First-principles data

compound & symmetry & case & functional & remark & heat of formation [eV per atom] \\
\hline
Zr4VCN4 & I4mm & - & r2SCAN+rVV10 & doubtful: it includes the strain energy of another functional's geometry & -1.7 \\
Nb3CN2 & P-62m & - & N12 & doubtful: it includes the strain energy of another functional's geometry & -0.8 \\
Mo3Nb2S7Se3 & Cm & two-dimensional crystal, number of layers: 1 & PET-MAD-S 1.6 (machine-learned potential) & doubtful: it includes the strain energy of another functional's geometry & -1.0 \\
InAu3CuSb & R3m & - & PBEsol & - & 0.0 \\
Al3Rh2 & P-3m1 & - & SevenNet-0 (machine-learned potential) & - & -0.9 \\
Al4Ga2InSc3N10 & C2 & - & PET-MAD-S 1.6 (machine-learned potential) & - & -1.3 \\
Ni8PtPdCo2 & C2/m & - & r2SCAN & - & 0.0 \\
In3Pt2PdTi3 & P-6 & - & AM05 & doubtful: it includes the strain energy of another functional's geometry & -0.5 \\